Crystal & Symmetry & System & Functional & E_form [eV] \\
\hline
intermetallic ThPtAl4 & Cmcm & neutral aluminum vacancy, Al-rich & DFT (r2SCAN) & 1.32 \\
Sr2GeN2 & Cmce & neutral nitrogen vacancy, N-rich & DFT (r2SCAN) & 1.48 \\
Mn3Li2Si3O10 & C2/c & neutral oxygen vacancy, O-rich & r2SCANh & 5.60 \\
AgSb4Se7 & P-3m1 & neutral silver vacancy, Ag-rich & r2SCAN+rVV10 & 0.49 \\
zincblende cadmium sulfide & - & neutral sulfur vacancy, S-rich & hybrid DFT (HSE06) & 3.17 \\
calcium gallium nitride (Ca4Ga2N) & I41/amd & neutral gallium vacancy, Ga-rich & DFT (r2SCAN) & 1.75 \\
iron cobalt silicide (Fe3Co3Si2) & R3m & neutral cobalt vacancy, Co-rich & DFT (r2SCAN) & 1.39 \\
yttrium indium sulfide (YInS3) & P21/m & neutral indium vacancy, In-rich & DFT (r2SCAN) & 4.82 \\
intermetallic Sc2AgAl & P4/mmm & neutral scandium vacancy, Sc-rich & DFT (r2SCAN) & 1.98 \\
LaOTeSe2 & P4/nmm & neutral tellurium vacancy, Te-rich & r2SCAN+rVV10 & 1.23 \\
Sr2IrO4 (distrontium iridium tetroxide) & I4/mmm & neutral oxygen vacancy, O-rich & DFT (r2SCAN) & 2.65 \\
intermetallic Pr2NiIr & P21/m & neutral nickel vacancy, Ni-rich & DFT (r2SCAN) & 0.46 \\
InSbTe4 & C2/m & neutral tellurium vacancy, Te-rich & r2SCAN+rVV10 & 0.39 \\
praseodymium platinum antimonide (Pr3Pt3Sb4) & I-43d & neutral antimony vacancy, Sb-rich & DFT (r2SCAN) & 1.73 \\
ordered Mg0.5Hg0.5Te & R3m & neutral mercury vacancy, Hg-rich & DFT (r2SCAN) & 1.83 \\
lithium zirconium sulfide (Li4Zr3S8) & R-3m & neutral sulfur vacancy, S-rich & DFT (r2SCAN) & 2.32 \\
bismuth tin selenide (Bi2SnSe4) & R-3m & neutral selenium vacancy, Se-rich & DFT (r2SCAN) & 1.81 \\
FeCo4Ni4 & I4/mmm & neutral Co vacancy, Co-rich & DFT (r2SCAN) & 1.76 \\
copper magnesium tin telluride (Cu2MgSnTe4) & I-42m & neutral copper vacancy, Cu-rich & r2SCAN+rVV10 & 0.26 \\
CuV2O6 (copper metavanadate) & P-1 & neutral vanadium vacancy, V-rich & r2SCAN+U & 10.60 \\
CsInI2 & P21/c & neutral I vacancy, I-rich & r2SCAN+rVV10 & 2.66 \\
K2ZrGe2O7 & C2/c & neutral O vacancy, O-rich & DFT (r2SCAN) & 3.70 \\
C14 ZrFe2 & P63/mmc & neutral Fe vacancy, Fe-rich & DFT (r2SCAN) & 2.60 \\
lithium hafnium molybdenum oxide (Li2HfMoO6) & Pc & neutral oxygen vacancy, O-rich & DFT (r2SCAN) & 3.53 \\
hafnium aluminum nitride (Hf3AlN) & Cmcm & neutral nitrogen vacancy, N-rich & DFT (r2SCAN) & 4.65 \\
sodium copper telluride (NaCuTe2) & P21/c & neutral copper vacancy, Cu-rich & r2SCAN+rVV10 & 0.45 \\
intermetallic VIr2 & I41/amd & neutral iridium vacancy, Ir-rich & DFT (r2SCAN) & 2.92 \\
Y6GaSe3S2 & C2/m & neutral Ga vacancy, Ga-rich & r2SCAN+rVV10 & 2.39 \\
RuTeSe & P213 & neutral selenium vacancy, Se-rich & DFT (r2SCAN) & 3.45 \\
barium lanthanum oxide (Ba2La2O5) & Pnma & neutral barium vacancy, Ba-rich & DFT (r2SCAN) & 6.91 \\
CdLi2SiO4 & Pnma & neutral oxygen vacancy, O-rich & DFT (r2SCAN) & 5.23 \\
CaLaPt & Pnma & neutral La vacancy, La-rich & DFT (r2SCAN) & 1.08 \\